Co2Fe2PtNi3 [I4mm]
functional: DFT-PBEsol
frequency of the lowest Γ-point optical mode (negative values denote imaginary frequencies): 119.5 cm^-1

Sr4Pd3Sn [Pmm2], cell parameters taken from Sr4Ag3Sn
functional: DFT (LDA)
N(E) within ~0.2 eV of EF: 0.543 states/eV per atom

PdCrO4 [Cmmm], spins up-up-down
functional: AM05
remark: doubtful: it includes the strain energy of another functional's geometry
ΔE relative to the FM-initialised state: 9.836 meV per Cr atom

In4Al3P4Sb3 [R3m]
functional: PET-OMAD-S (machine-learned potential)
ΔHf: -0.18 eV per atom

Rb3TcO4 [I-42m], -2% [100] uniaxial strain
functional: RS-DDH
computed band-gap energy: 3.36 eV

Ba3Mg4Zn2Sb6 [P31m], -2.4% axial strain along [11-20] at fixed cross-section
functional: DFT-r2SCAN
electron effective mass: 0.32 m₀

TiVPtS6 [Cm]
functional: DFT (LDA)
net spin moment: 0.11 μ_B/atom

Ti4NiRh [P4/mmm], -3% biaxial strain in the (001) plane, other dimensions held
functional: DFT-PBEsol
remark: doubtful: the average over energy may be far from the value at the Fermi level itself, and can even change the other way
N(E) within ~0.2 eV of EF: 0.628 states/eV per atom

Rb2K2CdP2 [R-3m]
functional: DFT-PBEsol
Debye temperature ΘD from the average sound velocity: 170.0 K

La4CoPdN4 [Cmmm]
functional: SevenNet-0 (machine-learned potential)
ΔHf: -1.05 eV per atom

TiW2Al6 [C222], at 12 GPa
functional: DFT-PBEsol
N(E) within ~0.2 eV of EF: 0.770 states/eV per atom

Zr5Cu3 [P4/mmm], +1.5% biaxial strain in (001), no Poisson relaxation
functional: DFT-PBEsol
reflectivity R(λ = 589 nm): 57.70 %
real refractive index (589 nm): 3.137
optical constant k at λ = 589 nm: 3.542
real refractive index (193 nm): 1.256
optical constant k at λ = 193 nm: 2.041